Calculated properties

Task: estimate the r²SCAN result for Al₃Ba₄Ge₅ in P6̄m2.
Answer: interband part of Im ε(ω) at a photon energy of 3 eV 12 and interband part of Im ε(ω) at a photon energy of 5 eV 7.0

Q: What does r²SCAN give for Rh₃La₃Te₄ in I4̄3d?
A: The interband part of Im ε(ω) at a photon energy of 3 eV is 11 and the interband part of Im ε(ω) at a photon energy of 5 eV is 9.3.

Q: What does r²SCAN give for V₃As₂ in P4/m?
A: The interband part of Im ε(ω) at a photon energy of 0.5 eV is 50, the interband part of Im ε(ω) at a photon energy of 0.75 eV is 38, the interband part of Im ε(ω) at a photon energy of 1 eV is 31, the interband part of Im ε(ω) at a photon energy of 1.25 eV is 26, the interband part of Im ε(ω) at a photon energy of 1.5 eV is 23 and the interband part of Im ε(ω) at a photon energy of 2 eV is 19.

Task: estimate the r²SCAN result for Sn₃Ir₂RhY₃ in P6̄2m.
Answer: interband part of Im ε(ω) at a photon energy of 0.5 eV 50, interband part of Im ε(ω) at a photon energy of 0.75 eV 21, interband part of Im ε(ω) at a photon energy of 1 eV 16, interband part of Im ε(ω) at a photon energy of 1.25 eV 15, interband part of Im ε(ω) at a photon energy of 1.5 eV 18 and interband part of Im ε(ω) at a photon energy of 2 eV 14

Task: estimate the r²SCAN result for Au₇Mg in I4/mmm.
Answer: interband part of Im ε(ω) at a photon energy of 3 eV 9.1 and interband part of Im ε(ω) at a photon energy of 5 eV 4.4

Q: What does r²SCAN give for IrZr in Cmcm?
A: The interband part of Im ε(ω) at a photon energy of 3 eV is 16 and the interband part of Im ε(ω) at a photon energy of 5 eV is 15.

Task: estimate the r²SCAN result for Sr6Rh2Au in P-31m.
Answer: interband part of Im ε(ω) at a photon energy of 3 eV 5.0 and interband part of Im ε(ω) at a photon energy of 5 eV 2.3

Q: What does r²SCAN give for CuMnSb₂ in Amm2?
A: The interband part of Im ε(ω) at a photon energy of 3 eV is 15 and the interband part of Im ε(ω) at a photon energy of 5 eV is 7.6.

Task: estimate the r²SCAN+rVV10 result for TaNiTe2 in Pmna.
Answer: interband part of Im ε(ω) at a photon energy of 0.5 eV 21, interband part of Im ε(ω) at a photon energy of 0.75 eV 10, interband part of Im ε(ω) at a photon energy of 1 eV 8.8, interband part of Im ε(ω) at a photon energy of 1.25 eV 12, interband part of Im ε(ω) at a photon energy of 1.5 eV 12 and interband part of Im ε(ω) at a photon energy of 2 eV 13

Q: What does r²SCAN give for Au₂CuLa₈ in C2/m?
A: The interband part of Im ε(ω) at a photon energy of 0.5 eV is 105, the interband part of Im ε(ω) at a photon energy of 0.75 eV is 64, the interband part of Im ε(ω) at a photon energy of 1 eV is 47, the interband part of Im ε(ω) at a photon energy of 1.25 eV is 40, the interband part of Im ε(ω) at a photon energy of 1.5 eV is 32 and the interband part of Im ε(ω) at a photon energy of 2 eV is 22.

Task: estimate the r²SCAN+rVV10 result for LaBi2Cu2O4Te2 in I4/mmm.
Answer: interband part of Im ε(ω) at a photon energy of 0.5 eV 3.5, interband part of Im ε(ω) at a photon energy of 0.75 eV 3.7, interband part of Im ε(ω) at a photon energy of 1 eV 6.6, interband part of Im ε(ω) at a photon energy of 1.25 eV 3.1, interband part of Im ε(ω) at a photon energy of 1.5 eV 1.7 and interband part of Im ε(ω) at a photon energy of 2 eV 3.2

Q: What does r²SCAN give for EuFe2As2 in I4/mmm?
A: The interband part of Im ε(ω) at a photon energy of 3 eV is 9.8 and the interband part of Im ε(ω) at a photon energy of 5 eV is 9.2.

Task: estimate the r²SCAN result for InSr in Cmcm.
Answer: interband part of Im ε(ω) at a photon energy of 0.5 eV 12, interband part of Im ε(ω) at a photon energy of 0.75 eV 14, interband part of Im ε(ω) at a photon energy of 1 eV 19, interband part of Im ε(ω) at a photon energy of 1.25 eV 20, interband part of Im ε(ω) at a photon energy of 1.5 eV 24 and interband part of Im ε(ω) at a photon energy of 2 eV 15

Q: What does r²SCAN give for tau-boride Ni₂₁Zr₂B₆?
A: The interband part of Im ε(ω) at a photon energy of 3 eV is 13 and the interband part of Im ε(ω) at a photon energy of 5 eV is 8.0.

Task: estimate the r²SCAN result for HfSiS in P4/nmm.
Answer: interband part of Im ε(ω) at a photon energy of 3 eV 12 and interband part of Im ε(ω) at a photon energy of 5 eV 13

Task: estimate the r²SCAN result for Zr3Ir2PdZn2Al in Amm2.
Answer: interband part of Im ε(ω) at a photon energy of 3 eV 13 and interband part of Im ε(ω) at a photon energy of 5 eV 10